ScLiHfSe4 in Imma was studied in r2SCAN, where its conduction-band effective mass equals 0.43 m_e.
Within r2SCAN, Mg2YSbO6 in R3 (on the lattice of Mg2YBiO6) is found to have a conduction-band effective mass of 0.44 m_e.